r2SCAN+rVV10 gives atomic N adsorbed on fluorinated α-Al2O3(1-102), with 8.2 terminal F and 8.2 bridging F per nm² (coverage of 0.82 nm⁻²) (remark: the surface is metastable, as it has a lower form) a shortest nonbonded N···F distance between adsorbate N and surface F of 2.95 Å.